* reaction of water with Si(SiH3)3-Br (a cluster model for silicon previously etched with a halogen) that breaks the Si-Br bond in aqueous solution, no additional explicit waters, 1 M etchant, direct pathway without adduct formation: ωB97M-V/SMD//B3LYP-D4 (remark: this method missed its lab check; no saddle was found, so a constrained structure stands in for it) free energy of activation (ΔG‡) measured from the separate reactants for replacing the Si-Br bond with Si-O at 25 °C 103.3 kJ mol⁻¹